r2SCAN+rVV10 gives a free-standing (011) film of 8 cation layers cut from non-polar orthorhombic (Pbcn) Hf0.5Zr0.5O2 (indexed on a 4.9 × 5.7 × 5.2 Å cell, Hf and Zr in alternate planes, bare) (remark: not checked against measurements) an average bond length of 2-fold coordinated O at the surface with the higher vacuum level of 1.98 angstrom, a Bader charge averaged over O atoms bound to 2 cations on the face of higher vacuum level of -1.25 e, an average bond length of 3-fold coordinated O at the surface with the higher vacuum level of 2.07 angstrom and a Bader charge averaged over O atoms bound to 3 cations on the face of higher vacuum level of -1.32 e.
r2SCAN+rVV10 gives polar o-HfO2 (100) (bulk Pmn2_1, free-standing slab, 5 cation layers) (bare slab, Miller indices for a 3.4 × 5.1 × 3.8 Å cell) (remark: not checked against measurements) an average bond length of 2-fold coordinated surface O of 2.01 angstrom, an average Bader charge on surface O atoms bonded to 2 cations of -1.28 e, an average bond length of 3-fold coordinated surface O of 2.15 angstrom and an average Bader charge on surface O atoms bonded to 3 cations of -1.33 e.
r2SCAN+rVV10 gives an unsupported 10-cation-layer slab model of the rutile (P42/mnm) TiO2 (001) surface (2×2 lateral supercell (A = 84 Å²), top and bottom surfaces each carrying 12 H2O) (remark: not checked against measurements; some molecules are loosely bound and turn easily; sensitive to the arrangement of H) an average metal–oxygen bond distance for O bonded to 2 cations on the side with the lower vacuum level of 1.85 angstrom, a mean Bader (AIM) charge per O atom bonded to 2 cations at the face whose vacuum level lies lower of -1.13 e, an average cation–OH bond length for OH coordinated to 1 cation on the lower-vacuum-level face of 1.91 angstrom, an average Bader charge of OH bonded to 1 cation on the surface with the lower vacuum level of -0.61 e, a mean d(cation–OH) for OH bonded to 2 cations on the face with lower E_vac of 1.99 angstrom and a mean net charge per OH from Bader analysis (bound to 2 cations, lower-vacuum-level face) of -0.62 e.
r2SCAN+rVV10 predicts that an unsupported 6-cation-layer ZrO2 (110) slab cleaved from the tetragonal P42/nmc phase (hkl for a 3.6 × 3.6 × 5.2 Å cell, ε_biax = +1.5%, bare, symmetry enforced) (remark: not checked against measurements; keeps its phase only while its symmetry is held) has an average bond length of 2-fold coordinated surface O of 2.06 angstrom, an average Bader charge on surface O atoms bonded to 2 cations of -1.27 e, an average bond length of 4-fold coordinated surface O of 2.27 angstrom and an average Bader charge on surface O atoms bonded to 4 cations of -1.35 e.